Task: estimate the DFT-PBEsol result for a two-dimensional crystal of SnSSe.
Answer: lattice parameter a 3.723 Å, unit cell dimension b 19.31 Å, average distance from each atom to its closest neighbor 2.609 Å, z_max − z_min of the atomic positions 3.229 Å and average distance from Sn to its 6 nearest neighbors 2.637 Å

Task: estimate the PET-MAD-S 1.6 (machine-learned potential) result for PtAuSn8 (C222).
Answer: formation enthalpy -0.10 eV atom⁻¹